DFT results

[r2SCAN+rVV10] AlN(10-10), with one NH2 on each top Al and one H on each top N, band of the N-H stretch of hydrogen-bonded NH2 bonded to Al (one mode per cell) at the reacting site after the step N-H* + SiMe3(NMe2) → N-SiMe3* + HNMe2, 0.9 nm² cell (remark: the product may have lower forms; rough for a hydrogen-bonded group): anharmonic wavenumber ν̃_anh (Morse approximation) = 3271 1/cm
[r2SCAN+rVV10] β-Si3N4(0001) with 6.0 NH2 and 6.0 NH per nm², band of the antisymmetric N-H stretch of weakly hydrogen-bonded NH2 bonded to Si (one mode per cell) at the reacting site after the step N-H* + SiMe2(NMe2)2 → N-SiMe2(NMe2)* + HNMe2, 1.5 nm² cell (remark: such values missed their lab check in r2SCAN+rVV10; the product may have lower forms; rough for a hydrogen-bonded group): anharmonic wavenumber ν̃_anh (Morse approximation) = 3453 1/cm
[r2SCAN+rVV10] hydroxylated (010) surface of β-Ga2O3 with terminal and bridging OH densities of 5.8 and 5.8 nm⁻² respectively, band of the O-H stretch of hydrogen-bonded OH bonded to two Ga (the 2nd highest in wavenumber of 4 such; 2 modes per cell), 1.4 nm² per periodic cell (remark: such values missed their lab check in r2SCAN+rVV10; noisy force constants; rough for a hydrogen-bonded group): anharmonic wavenumber ν̃_anh (Morse approximation) = 3054 1/cm
[r2SCAN+rVV10] amorphous SiO2 with 4.1 OH per nm², band of the O-H stretch of hydrogen-bonded OH bonded to Si (the higher in wavenumber of 2 such; one mode per cell) at the reacting site before the step O-H* + SiH3(NiPr2) → O-SiH3* + HNiPr2, 1.5 nm² cell (remark: such values missed their lab check in r2SCAN+rVV10; one small patch, and a learned potential made the glass; rough for a hydrogen-bonded group): anharmonic wavenumber ν̃_anh (Morse approximation) = 3393 1/cm
[r2SCAN+rVV10] OH-terminated α-Al2O3(0001) with 15.3 bridging OH nm⁻², band of the O-H stretch of weakly hydrogen-bonded OH bonded to two Al (3 modes per cell) at the reacting site after the step O-H* + HfCl4 → O-HfCl3* + HCl, 1.4 nm² per periodic cell (remark: such values missed their lab check in r2SCAN+rVV10; the product may have lower forms; rough for a hydrogen-bonded group): anharmonic wavenumber ν̃_anh (Morse approximation) = 3517 1/cm
[r2SCAN+rVV10] hydroxylated m-HfO2(-111) surface (OH coverage: 2.3 nm⁻² terminal, 2.3 nm⁻² bridging), band of the O-H stretch of weakly hydrogen-bonded OH bonded to Hf (one mode per cell) at the reacting site after the step Mo(CO)6 → Mo(CO)5* + CO, 1.3 nm² per periodic cell (remark: such values missed their lab check in r2SCAN+rVV10; the product may have lower forms; rough for a hydrogen-bonded group): anharmonic wavenumber ν̃_anh (Morse approximation) = 3611 1/cm